Calculations on CaF3In [R3m, no. 160] with DFT-r2SCAN yield a frequency of the strongest IR mode of 203 cm⁻¹, an integrated intensity of the strongest infrared absorption band of 461 km/mol, a total infrared intensity of 1558 km/mol and a highest longitudinal-optic (LO) polar mode frequency of 437 cm⁻¹. With r²SCAN+rVV10 and r²SCAN, we obtain for In2S2Se2Sr [Cccm, no. 66] a frequency of the strongest IR mode of 176 cm⁻¹, an integrated intensity of the strongest infrared absorption band of 410 km/mol, a total infrared intensity of 1849 km/mol and a highest longitudinal-optic (LO) polar mode frequency of 332 cm⁻¹. With r²SCAN+rVV10 and r²SCAN, we obtain for Bi2Pb2Se5 [P-3m1, no. 164] a frequency of the strongest IR mode of 65 cm⁻¹, an integrated intensity of the strongest infrared absorption band of 3622 km/mol, a total infrared intensity of 4637 km/mol and a highest longitudinal-optic (LO) polar mode frequency of 172 cm⁻¹. With DFT-r2SCAN, we obtain for AlS4ScZn [Imma, no. 74] a frequency of the strongest IR mode of 298 cm⁻¹, an integrated intensity of the strongest infrared absorption band of 1066 km/mol, a total infrared intensity of 4280 km/mol and a highest longitudinal-optic (LO) polar mode frequency of 437 cm⁻¹. Calculations on La4N5Y [I4, no. 79] with DFT-r2SCAN yield a frequency of the strongest IR mode of 24 cm⁻¹, an integrated intensity of the strongest infrared absorption band of 14246 km/mol, a total infrared intensity of 21180 km/mol and a highest longitudinal-optic (LO) polar mode frequency of 506 cm⁻¹. Calculations on olivine-type GeInLiO4 with DFT-r2SCAN yield a frequency of the strongest IR mode of 648 cm⁻¹, an integrated intensity of the strongest infrared absorption band of 592 km/mol, a total infrared intensity of 4080 km/mol and a highest longitudinal-optic (LO) polar mode frequency of 854 cm⁻¹. With DFT-r2SCAN, we obtain for S4SnZn2 [I-42m, no. 121] a frequency of the strongest IR mode of 278 cm⁻¹, an integrated intensity of the strongest infrared absorption band of 941 km/mol, a total infrared intensity of 1895 km/mol and a highest longitudinal-optic (LO) polar mode frequency of 375 cm⁻¹. Calculations on La2O6RhZn [P2_1/c, no. 14] with PBEsol+U yield a frequency of the strongest IR mode of 526 cm⁻¹, an integrated intensity of the strongest infrared absorption band of 1193 km/mol, a total infrared intensity of 9504 km/mol and a highest longitudinal-optic (LO) polar mode frequency of 628 cm⁻¹.